| Crystal | Symmetry | System | Method | Average volume per atom [Å³ per atom] |
|---|---|---|---|---|
| tetragonal P3Cl14Br | I4/m, #87 | - | PBEsol | 26.0 |
| tetragonal AgInSn | P4mm, #99 | at 4 GPa | MACE-MPA-0 (machine-learned potential) | 22.4 |
| Zr2Al3 | Fdd2 | -1% biaxial strain in the (001) plane | MS-B86bl | 18.5 |
| tetragonal CdInGaGeN4 | I-4, #82 | - | MACE-MPA-0 (machine-learned potential) | 13.6 |